According to ωB97M-V//ωB97X-D3(BJ), the pre-abstraction complex for CoCl2 + SiCl3 → CoCl + SiCl4 (gas phase) (triplet electronic state) (remark: not checked against measurements) has an enthalpy at 298 K with respect to the infinitely separated reactants of -111.4 kJ/mol.
At the DFT-r2SCAN level, indium antimonide (InSb) (F-43m) ((111)[-1-12] shear loading, all other σij = 0) shows a linear-elastic shear modulus of 17.9 GPa.